Simulation summary

According to HSE06 on r2SCAN geometries, an In atom (bonded to 5 O at 2.08 to 2.18 Å) in non-crystalline InGaZnO4 formed by cooling at 3 kelvin per picosecond (melt-quench model no. 8, without defects) (remark: such values missed their lab check, which had only other elements; a learned potential made the glass) has a quadrupole coupling C_Q of ¹¹⁵In of 227 MHz.